Simulation summary

Ni5 Ti1 in No. 65, uniaxial strain ε = -2% along [001] by MACE-MPA-0 (machine-learned potential) (remark: without LO-TO splitting) => maximum zone-center phonon frequency (no LO-TO splitting) 265 cm^-1
K1 Li2 Sb1 in No. 166 by r2SCAN => hole effective mass (harmonic mean over directions) 0.344 m0
FeIr2Rh2 in Cm by SOGGA (remark: not the ground state) => average volume per atom 13.2 Å³ per atom
Mn1 Pb2 in No. 140 by HSE06 => average DOS within approximately ±0.2 eV of the Fermi level 0.443 states/eV per atom, maximum site-projected spin moment 4.537 Bohr magnetons
calcium perrhenate in No. 164 by r²SCAN+rVV10 => electron effective mass m* 1.82 m0
15R-silicon carbide, uniaxial strain ε = -1.6% along [11-20] by HSE06 => calculated direct band gap 4.198 eV, E(ε) − E(0) 4.215 meV per atom, tension-positive uniaxial stress -8.295 GPa [observed: unstrained SiC (3C, F-43m): smallest direct gap 6.0 eV (298 K)]
KCaI2Br in Cmcm by PBEsol => vL (polycrystal) 2.803 km s⁻¹, transverse sound velocity vt of the polycrystalline aggregate 1.543 km s⁻¹, θD^el 154.7 K
As1 Cl1 Se1 in No. 11 by LDA => formation energy per atom -0.52 eV/atom